rock-salt ZrC (Fm-3m), -3% biaxial strain in the (110) plane by LDA (remark: without LO-TO splitting) => highest-frequency Γ mode without LO–TO splitting 557 cm⁻¹; vs experimental value: unstrained ZrC (Fm-3m): zone-centre TO phonon 13 THz (zone-centre optical mode, TO and LO not distinguished)
ZrTiSi2O8 (Immm, No. 71) by G0W0+BSE => E_b (lowest direct exciton) 0.467 eV
NbCuNi6 (Cmmm, No. 65), under 2 GPa by PET-OMat-S (machine-learned potential) => volume per atom 11.6 Å3/atom
VPd (P4/mmm, No. 123) by HSE (remark: doubtful: it includes the strain energy of another functional's geometry) => E_form -0.23 eV per atom
CaLi2AlS4 (I-42m) by r²SCAN => electronic DOS in a window of about ±0.2 eV centered on the Fermi energy 0.813 states/eV per atom
In4GaP4As (Imm2, No. 44), keeping the In4GaP4Sb lattice by r²SCAN => minimum optical phonon frequency ω_min at the Γ point (imaginary modes negative) 51.37 cm⁻¹
Mg3Se2Te (I-4m2) by vdW-DF-C09 (remark: without LO-TO splitting) => highest-frequency Γ mode without LO–TO splitting 312 cm⁻¹
Cu3Ir (I4/mmm, No. 139) by HSE => minimum optical phonon frequency ω_min at the Γ point (imaginary modes negative) 140.8 cm⁻¹
Ag2CdSnS4 (Pm, No. 6), [100] axis strained uniaxially by +4.5% by r²SCAN+rVV10 => volume per atom 24.6 Å3/atom
Cu3TaSe2STe (Cm, No. 8) by r²SCAN => average high-frequency dielectric constant 6.883, directionally averaged long-wavelength refractive index 2.623
Sc2AgAl (P4/mmm, No. 123) by vdW-DF2 => electronic DOS in a window of about ±0.2 eV centered on the Fermi energy 0.810 states/eV per atom, mean Fermi speed 2.914 10⁵ m/s
InGa7Se6S2 (P3m1, No. 156), under 2 GPa by PET-OMAD-S+D3(BJ) (machine-learned potential) (remark: without LO-TO splitting) => highest-frequency Γ mode without LO–TO splitting 336 cm⁻¹
Ba3Zn2As4 (C2/m, No. 12) by r²SCAN => mean distance between the As site and its first-shell neighbors 2.569 angstrom
TaWAl2 (Pm, No. 6) by OFR2 => electronic DOS in a window of about ±0.2 eV centered on the Fermi energy 0.387 states/eV per atom, mean Fermi speed 5.328 10⁵ m/s
RuAuZn2 (P4/mmm, No. 123) by HSE => computed energy band gap 0.00 eV
TaWSi2C4 (P3m1, No. 156) by PET-OMAD-S (machine-learned potential) => E_form 0.14 eV per atom
ZnV2O6 (C2) by PBEsol+DMFT => maximum long-time d-shell magnetic moment in the paramagnetic phase 0.049 μB, max. d-shell μ_inst 1.468 μB
ZrNi2Ag3 (P6/mmm, No. 191) by r²SCAN => E_form 0.22 eV per atom
NiSn (P63/mmc) by BEEF-vdW (remark: without LO-TO splitting) => highest-frequency Γ mode without LO–TO splitting 239 cm⁻¹
BaPb3O4 (I4mm) by HSE => computed energy band gap 2.84 eV
Zn3CdO2Se2 (C2) by r²SCAN => volumetric mass density 5.898 g cm⁻³, avg. NN distance r_NN 2.128 angstrom, a-axis length 11.37 angstrom, b-axis lattice constant 5.152 angstrom, lattice parameter c 5.292 angstrom, β (conventional cell) 115.1 °
MgSnF6 (P312, No. 149) by vdW-DF2 (remark: without LO-TO splitting) => highest-frequency Γ mode without LO–TO splitting 553 cm⁻¹
InAl2N3 (P3m1, No. 156), +1.5% biaxial strain parallel to (10-10) by r²SCAN => lattice parameter c 16.17 angstrom, volumetric mass density 4.747 g cm⁻³, avg. NN distance r_NN 1.933 angstrom, minimum first-shell distance around In 2.088 angstrom, longest In bond length in the first coordination shell 2.213 angstrom, (10-10) out-of-plane strain -1.014 %
ZnCdSn3O8 (Cm), +1.5% uniaxial strain along [010] by r²SCAN+D3(BJ)-ATM => average high-frequency dielectric constant 3.979, directionally averaged long-wavelength refractive index 1.995